monoclinic ZnHBF4 (C2/c) | HSE06+D3 | calculated lowest direct bandgap 6.66 eV | ρ 3.09 g/cm³ | E_compound − E_competing phases 5 meV atom⁻¹
hexagonal Ag2Li (P6/mmm) | DFT-r2SCAN | formation energy from the elements -0.05 eV atom⁻¹